With scalar-relativistic Hartree-Fock, we obtain for an isolated neutral Kr–La atom pair (lowest electronic state found, spin-unrestricted) (remark: unlike r2SCAN's) an excess of α over β electrons at an interatomic distance of 1.2 Å of 5, an excess of α over β electrons at an interatomic distance of 1.3 Å of 5, an excess of α over β electrons at an interatomic distance of 2.6 Å of 3 and an excess of α over β electrons at an interatomic distance of 2.8 Å of 3.
Calculations on an isolated neutral Si–La atom pair (lowest electronic state found, spin-unrestricted) with scalar-relativistic r²SCAN yield an excess of α over β electrons at an interatomic distance of 0.35 Å of 1, an excess of α over β electrons at an interatomic distance of 0.4 Å of 1, an excess of α over β electrons at an interatomic distance of 0.45 Å of 3, an excess of α over β electrons at an interatomic distance of 0.5 Å of 3, an excess of α over β electrons at an interatomic distance of 0.6 Å of 1 and an excess of α over β electrons at an interatomic distance of 0.7 Å of 3.
Calculations on an isolated neutral B–Zr atom pair (lowest electronic state found, spin-unrestricted) with scalar-relativistic r²SCAN yield an excess of α over β electrons at an interatomic distance of 0.9 Å of 1, an excess of α over β electrons at an interatomic distance of 1 Å of 1, an excess of α over β electrons at an interatomic distance of 1.1 Å of 1, an excess of α over β electrons at an interatomic distance of 1.2 Å of 1, an excess of α over β electrons at an interatomic distance of 1.3 Å of 1 and an excess of α over β electrons at an interatomic distance of 1.4 Å of 1.
With scalar-relativistic Hartree-Fock, we obtain for an isolated pair of neutral P and La atoms (lowest electronic state found, spin-unrestricted) (remark: unlike r2SCAN's) an excess of α over β electrons at an interatomic distance of 0.3 Å of 4, an excess of α over β electrons at an interatomic distance of 0.45 Å of 2, an excess of α over β electrons at an interatomic distance of 1.5 Å of 2, an excess of α over β electrons at an interatomic distance of 1.6 Å of 2 and an excess of α over β electrons at an interatomic distance of 2.2 Å of 2.
Calculations on an isolated neutral Si–Rb atom pair (lowest electronic state found, spin-unrestricted) with scalar-relativistic LDA (remark: unlike r2SCAN's) yield an excess of α over β electrons at an interatomic distance of 0.45 Å of 1, an excess of α over β electrons at an interatomic distance of 0.5 Å of 1, an excess of α over β electrons at an interatomic distance of 0.6 Å of 1, an excess of α over β electrons at an interatomic distance of 1 Å of 1 and an excess of α over β electrons at an interatomic distance of 2.2 Å of 1.
With scalar-relativistic ωB97M-V, we obtain for an isolated neutral Co–In atom pair (lowest electronic state found, spin-unrestricted) (remark: unlike r2SCAN's) an excess of α over β electrons at an interatomic distance of 0.3 Å of 2 and an excess of α over β electrons at an interatomic distance of 1.2 Å of 2.
Calculations on an isolated neutral F–Re atom pair (lowest electronic state found, spin-unrestricted) with scalar-relativistic ωB97M-V (remark: unlike r2SCAN's) yield an excess of α over β electrons at an interatomic distance of 1.4 Å of 4.
With scalar-relativistic r²SCAN, we obtain for an isolated neutral V–Ni atom pair (lowest electronic state found, spin-unrestricted) an excess of α over β electrons at an interatomic distance of 0.2 Å of 3, an excess of α over β electrons at an interatomic distance of 0.35 Å of 1, an excess of α over β electrons at an interatomic distance of 0.4 Å of 1, an excess of α over β electrons at an interatomic distance of 0.45 Å of 1, an excess of α over β electrons at an interatomic distance of 0.5 Å of 1 and an excess of α over β electrons at an interatomic distance of 0.6 Å of 3.
Calculations on an isolated neutral He–Kr atom pair (lowest electronic state found, spin-unrestricted) with scalar-relativistic r²SCAN yield an excess of α over β electrons at an interatomic distance of 2.8 Å of 0.00 and an excess of α over β electrons at an interatomic distance of 3 Å of 0.00.
With scalar-relativistic LDA, we obtain for an isolated pair of neutral Cr and Kr atoms (lowest electronic state found, spin-unrestricted) (remark: unlike r2SCAN's) an excess of α over β electrons at an interatomic distance of 0.25 Å of 0.00, an excess of α over β electrons at an interatomic distance of 0.7 Å of 0.00 and an excess of α over β electrons at an interatomic distance of 1.8 Å of 4.
Calculations on an isolated neutral Nb–Ag atom pair (lowest electronic state found, spin-unrestricted) with scalar-relativistic r²SCAN yield an excess of α over β electrons at an interatomic distance of 2.4 Å of 4.
With scalar-relativistic CCSD(T), we obtain for an isolated neutral Cr–Xe atom pair (lowest electronic state found, spin-unrestricted) (remark: unlike r2SCAN's) an excess of α over β electrons at an interatomic distance of 2 Å of 4.